Computed values

GaN (wurtzite), B content 12.5% of cation sites, zero stress, one Ga₄₂B₆N₄₈ special quasirandom structure (SQS); r²SCAN+rVV10 (remark: not checked against measurements; functionals disagree widely); electromechanical coupling kt² 0.2 %
AlN (wurtzite), Lu content 50% of cation sites, zero stress, one Al₂₄Lu₂₄N₄₈ special quasirandom structure (SQS); LDA (remark: the same calculation in r2SCAN+rVV10 missed its lab check); electromechanical coupling kt² 30.2 %
AlN (wurtzite), Mg content 16.7% and Zr content 16.7% of cation sites, (0001) film, in-plane biaxial strain -2%, a single quasi-random Al₃₂Mg₈Zr₈N₄₈ configuration; r²SCAN+rVV10 (remark: this method missed its lab check); electromechanical coupling kt² 9.8 %
wurtzite Al₀.₇₅Sc₀.₂₅N doped with Si (6.25% of cation sites), charge-compensated by cation vacancies (2.08% of cation sites), (0001) film, in-plane biaxial strain -1%, a single quasi-random Al₃₂Sc₁₂Si₃N₄₈ configuration; r²SCAN+rVV10 (remark: this method missed its lab check); electromechanical coupling kt² 12.1 %
Al₀.₆₇Sc₀.₃₃N (wurtzite), B content 16.7% of cation sites, (0001) film, in-plane biaxial strain +2%, a single quasi-random Al₂₄Sc₁₆B₈N₄₈ configuration; LDA (remark: the same calculation in r2SCAN+rVV10 missed its lab check); electromechanical coupling kt² 27.2 %
AlN (wurtzite), Lu content 4.17% of cation sites, zero stress, one Al₄₆Lu₂N₄₈ special quasirandom structure (SQS); r2SCAN (remark: the same calculation in r2SCAN+rVV10 missed its lab check); electromechanical coupling kt² 7.2 %
Al₀.₇₅Sc₀.₂₅N (wurtzite), La content 8.33% of cation sites, (0001) film, in-plane biaxial strain -2%, a single quasi-random Al₃₂Sc₁₂La₄N₄₈ configuration; r²SCAN+rVV10 (remark: this method missed its lab check); electromechanical coupling kt² 10.1 %
Ga₀.₇₅Sc₀.₂₅N (wurtzite), B content 8.33% of cation sites, zero stress, one Ga₃₂Sc₁₂B₄N₄₈ special quasirandom structure (SQS); PBEsol (remark: not checked against measurements); electromechanical coupling kt² 7.4 %
AlN (wurtzite), Zn content 16.7% and Hf content 16.7% of cation sites, (0001) film, in-plane biaxial strain 0%, a single quasi-random Al₃₂Zn₈Hf₈N₄₈ configuration; r2SCAN (remark: the same calculation in r2SCAN+rVV10 missed its lab check); electromechanical coupling kt² 11.9 %
wurtzite GaN with Lu on 16.7% of the cation sites, stress-free, one quasi-random Ga40Lu8N48 cell; PBEsol (remark: not checked against measurements); electromechanical coupling kt² 4.6 %
AlN (wurtzite), Dy content 16.7% of cation sites, zero stress, one Al₄₀Dy₈N₄₈ special quasirandom structure (SQS); PBEsol (remark: the same calculation in r2SCAN+rVV10 missed its lab check); electromechanical coupling kt² 10.3 %
wurtzite AlN with Sc on 8.33% of the cation sites, (0001) film at +1% biaxial strain, one quasi-random Al44Sc4N48 cell; r²SCAN+rVV10 (remark: this method missed its lab check); electromechanical coupling kt² 12.5 %